Simulation summary

Task: estimate the HSE06-D3//r2SCAN+rVV10 result for Hf(NEtMe)4 adsorbed on hydroxylated β-Ga2O3(010), with 5.8 terminal OH and 5.8 bridging OH per nm² (coverage 0.49 per nm², intact) (remark: not checked against measurements; at best metastable, as a reacted form is lower in r2SCAN+rVV10).
Answer: adsorption energy (negative if bound) -1.32 eV

Task: estimate the RPBE-D3//r2SCAN+rVV10 result for SiMe3Cl adsorbed on GaAs(100)-(2×2), ending in As-S pairs (coverage 0.78 per nm², intact) (remark: not checked against measurements).
Answer: adsorption energy (negative if bound) -0.56 eV

Task: estimate the r2SCAN+rVV10 result for SiMe3(NHSiMe3) adsorbed on amorphous HfO2 with 6.7 F per nm² (coverage 0.84 per nm², intact) (remark: not checked against measurements; one small patch, and a learned potential made the glass; the surface is metastable, as it has a lower form).
Answer: adsorption energy (negative if bound) -1.57 eV

Task: estimate the optB88-vdW//rev-vdW-DF2 result for Si2Cl6 adsorbed on Si-terminated TaSi2(10-12) precovered with 5.2 I per nm² (1.53 nm² cell) (remark: the same calculation in rev-vdW-DF2 missed its lab check on clean surfaces).
Answer: adsorption energy E_ads (negative = bound) -0.77 eV and change in adsorption energy relative to the clean surface (positive = weaker binding) -0.10 eV

Task: estimate the RPBE-D3//r2SCAN+rVV10 result for CoCp2 adsorbed on Si0.5Ge0.5(100), with OH on each dimer's Si and H on its Ge, on alternate sides of the row (coverage 0.82 per nm², intact) (remark: not checked against measurements; one random arrangement of the alloy).
Answer: adsorption energy (negative if bound) -0.71 eV

Q: What does r2SCAN+rVV10//rev-vdW-DF2 give for Al(C2H5)3/Al-terminated Al3Ta(110) with an F precoverage of 15.1 nm⁻² (1.4 nm² cell) (remark: the same calculation in rev-vdW-DF2 missed its lab check on clean surfaces; the surface itself rearranges; the layer has a lower arrangement that the search missed; the search may have missed a lower arrangement of the layer; may include a further rebuilding of the surface)?
A: The adsorption energy E_ads (negative = bound) is -1.13 eV.

Task: estimate the rev-vdW-DF2//r2SCAN+rVV10 result for W(CO)6 on the (101) surface of α-cristobalite SiO2 carrying 4.9 F atoms per nm² (coverage 0.61 per nm², intact) (remark: not checked against measurements).
Answer: adsorption energy (negative if bound) -0.40 eV

Q: What does rev-vdW-DF2 give for SiH3Cl adsorbed on Si-terminated tetragonal MoSi2(112) precovered with 6.5 Br per nm² (1.24 nm² cell) (remark: this method missed its lab check on clean surfaces; the surface itself rearranges; the layer has a lower arrangement that the search missed)?
A: The adsorption energy E_ads (negative = bound) is -0.35 eV and the change in adsorption energy relative to the clean surface (positive = weaker binding) is -0.01 eV.

Task: estimate the rev-vdW-DF2 result for CH4 adsorbed on Al-terminated γ-TiAl(110) precovered with 10.2 CH3 per nm² (1.37 nm² cell) (remark: this method missed its lab check on clean surfaces; the surface itself rearranges; the layer rearranges into a lower form than its reference; may include a further rebuilding of the surface).
Answer: adsorption energy E_ads (negative = bound) -0.12 eV and change in adsorption energy relative to the clean surface (positive = weaker binding) -0.01 eV

Q: What does optB88-vdW//rev-vdW-DF2 give for Rh(Me-amd)(CO)2 adsorbed on Rh(111) precovered with 6.4 CH3 per nm² (1.57 nm² cell, Me-amd: N,N'-dimethylacetamidinate) (remark: the same calculation in rev-vdW-DF2 missed its lab check on clean surfaces)?
A: The adsorption energy E_ads (negative = bound) is -2.66 eV.

Q: What does rev-vdW-DF2 give for Co(Me-amd)2 adsorbed on Si-terminated CoSi2(111) precovered with 2.7 N(CH3)2 per nm² (1.49 nm² cell, Me-amd: N,N'-dimethylacetamidinate) (remark: this method missed its lab check on clean surfaces; an adsorbed state may be short-lived)?
A: The adsorption energy E_ads (negative = bound) is -3.06 eV and the change in adsorption energy relative to the clean surface (positive = weaker binding) is 1.04 eV.

Q: What does optB88-vdW//rev-vdW-DF2 give for H2O/Si-terminated Mo3Si(110) with an O precoverage of 17.7 nm⁻² (1.35 nm² cell) (remark: the same calculation in rev-vdW-DF2 missed its lab check on clean surfaces; the surface itself rearranges; the layer rearranges into a lower form than its reference; the layer has a lower arrangement that the search missed; may include a further rebuilding of the surface)?
A: The adsorption energy E_ads (negative = bound) is -1.88 eV.

Task: estimate the optB88-vdW//rev-vdW-DF2 result for HCOOH adsorbed on Ir(111) precovered with 2.5 Me-amd per nm² (1.61 nm² cell, Me-amd: N,N'-dimethylacetamidinate) (remark: the same calculation in rev-vdW-DF2 missed its lab check on clean surfaces).
Answer: adsorption energy E_ads (negative = bound) -0.96 eV

Q: What does rev-vdW-DF2 give for atomic I adsorbed on Ru(0001) precovered with 1.9 chd per nm² (1.59 nm² cell, chd: 1,3-cyclohexadiene) (remark: this method missed its lab check on clean surfaces)?
A: The adsorption energy E_ads (negative = bound) is -3.58 eV.

Task: estimate the r2SCAN+rVV10 result for SiH2I2 adsorbed on hydroxylated bixbyite In2O3(111) with 3.4 × 10¹⁴ bridging OH per cm² (coverage 0.56 per nm², intact) (remark: not checked against measurements; at best metastable, as a reacted form is lower in r2SCAN+rVV10).
Answer: adsorption energy (negative if bound) -1.43 eV

Q: What does rev-vdW-DF2//r2SCAN+rVV10 give for MeOH adsorbed on fluorinated hexagonal La2O3(0001), with 15.0 F per nm² (coverage 0.83 per nm², intact) (remark: not checked against measurements; one of several forms of this termination; the surface is metastable, as it has a lower form; a bond of the surface opens)?
A: The adsorption energy (negative if bound) is -0.77 eV.

Q: What does rev-vdW-DF2 give for TiCl3 adsorbed on Al-terminated Al3Ti(110) precovered with 10.7 C per nm² (1.4 nm² cell) (remark: this method missed its lab check on clean surfaces; the surface itself rearranges; a ligand has nearly left the adsorbed molecule; the layer has a lower arrangement that the search missed; may include a further rebuilding of the surface)?
A: The adsorption energy E_ads (negative = bound) is -4.42 eV.

Task: estimate the RPBE-D3//r2SCAN+rVV10 result for SiH3(NiPr2) adsorbed on bare rutile SnO2(110) (coverage 0.78 per nm², intact) (remark: not checked against measurements; depends on the slab's thickness; at best metastable, as a reacted form is lower in r2SCAN+rVV10).
Answer: adsorption energy (negative if bound) -1.13 eV

Task: estimate the RPBE-D3//r2SCAN+rVV10 result for SiH3(NiPr2) on an isolated monolayer of WS2 (coverage 0.72 per nm², intact) (remark: not checked against measurements).
Answer: adsorption energy (negative if bound) -0.61 eV

Task: estimate the r2SCAN+rVV10 result for Cu(100) with adsorbed WCl5 and no other surface species or termination layer (coverage 0.99 per nm², intact) (remark: this method missed its lab check).
Answer: adsorption energy (negative if bound) -3.43 eV

Q: What does r2SCAN+rVV10 in VASP give for EtOH adsorbed on GaN(10-10), with one F on each top Ga and one H on each top N (coverage 1.01 per nm², intact) (remark: not checked against measurements)?
A: The adsorption energy (negative if bound) is -0.93 eV.

Q: What does r2SCAN+rVV10//rev-vdW-DF2 give for the Ni(CH2CHCH2)2 adsorbate on the NiAl(110) slab with mixed Al–Ni termination and a pre-existing adlayer of 2.1 CH3CH(CH2)CH3 units per nm² (0.94 nm² cell) (remark: the same calculation in rev-vdW-DF2 missed its lab check on clean surfaces)?
A: The adsorption energy E_ads (negative = bound) is -1.31 eV and the change in adsorption energy relative to the clean surface (positive = weaker binding) is -0.21 eV.

Task: estimate the rev-vdW-DF2 result for Al(MeCp)(CH3)2 adsorbed on Al-terminated D023-ZrAl3(110) (remark: this method missed its lab check; some starts fell apart, so it may be short-lived).
Answer: adsorption energy E_ads (negative = bound) -1.58 eV and formation energy referenced to solid Al and gas-phase CH4 and H2 6.03 eV

Task: estimate the optB88-vdW//rev-vdW-DF2 result for Al(C2H5)F2* on Al-terminated Ni2Al3(10-11) (remark: the same calculation in rev-vdW-DF2 missed its lab check).
Answer: adsorption energy E_ads (negative = bound) -2.48 eV and reaction energy to form it from solid aluminum and gaseous CH4, HF and H2 -4.03 eV